{"formula": "clean (111) surface of copper", "case": "surface Cu atom (bonded to 9 Cu, and to Cl and Al of the adsorbate; 0.1 Å above the adsorbate-free surface's top heavy atom) beside intact adsorbed AlMe2Cl, surface concentration Γ = 1.14 nm⁻²", "xc": "r2SCAN ΔSCF on r2SCAN+rVV10 geometries", "remark": "its lab check passed, but had no case like this", "BE(Cu 2p3/2) relative to the Fermi edge with single-line experimental calibration [eV]": 932.69, "Cu 2p3/2 CLS relative to the substrate component [eV]": -0.11, "ΔBE_initial(Cu 2p3/2) vs. substrate peak [eV]": -0.09, "Cu 2p3/2 core-level shift from the substrate line (final-state part only) [eV]": -0.02}